1. Ca3MoRe4O20 (space group C2/c): a learned potential, on a structure that the potential relaxed and DFT didn't MLIP-relaxed volume (no DFT relaxation) 14.41 Å³/atom, MLIP formation energy (MLIP-relaxed structure, no DFT relaxation) -2.146 eV per atom, MLIP energy above competing phases (MLIP-relaxed structure, no DFT relaxation) 40 meV/atom
2. Ac2CoGe (space group R3m): r2SCAN+rVV10 crystallographic density D_x 7.88 g/cc, formation energy ΔE_cp relative to the most competing phases 177 meV/atom, E_coh 4.52 eV per atom, total DOS at the Fermi energy 0.69 per eV per atom
3. ThPa3NbV4Si3O28 (space group P1): HSE06 calculated VBM–CBM gap 4.2 eV
4. PaAlC2 (space group P3m1): r2SCAN crystallographic density D_x 7.82 g/cc, formation energy ΔE_cp relative to the most competing phases 235 meV/atom, E_coh 6.48 eV per atom
5. MAX-phase Cr2AlC, (0001) face: r2SCAN specific surface energy 2.4 J/m²
6. NiRh2O4 (space group Imma), (103) surface, on: cation: r2SCAN+U (remark: with the H2O split) adsorption energy E_ads of H2O on a surface metal or metalloid cation -1.49 eV
7. KNbO2 (space group P2_1/m): r2SCAN+rVV10 formation enthalpy -2.3 eV per atom
8. GaV3O8 (space group Cm), (110) face: r2SCAN+U+rVV10 specific surface energy 0.8 J/m²
9. NaY2I2Cl (space group I4/mmm): HSE06 calculated VBM–CBM gap 0.9 eV
10. Cr2VBO6 (space group P2_1/c): HSE06 calculated smallest direct gap 3.12 eV
11. Au9Ti24N16 (space group Cm): r2SCAN formation enthalpy -1.4 eV per atom
12. Ti2RuIr (space group P4/mmm), (211) face: r2SCAN specific surface energy 2.3 J/m²
13. KNaGa2O4 (space group C2): HSE06 magnetic moment per atom 0.0 Bohr magnetons per atom
14. Sr4BiO7 (space group P2_1): r2SCAN+rVV10 splitting between the lowest and next conduction bands at the conduction band minimum 0.21 eV, closest approach in energy of the top valence band to the next lower band around the VBM 0.00 eV, hole effective mass in the lightest direction 2.97 m0, maximum eigenvalue of the hole effective-mass tensor 13.45 m0, depth of the highest opposite-spin valence state below the valence band maximum 0.05 eV, energy separation to the next band at the valence band maximum 0.06 eV
15. Tc5Si3 (space group I4/mcm): r2SCAN average volume per atom 13 Å³/atom
16. Ca2Pd7Al (space group P4/mmm): r2SCAN bulk elastic modulus 116 GPa